First-principles data

HSEsol predicts that the (001) surface of MgZnO2 (space group I41/amd) (6.4 Å film) has an electron affinity of 2.7 eV.